DFT results

hexagonal Ta3VPt9Cu3 intermetallic (space group P-6m2) / GGA-PBE / total magnetic moment per atom: 0.19 Bohr magnetons per atom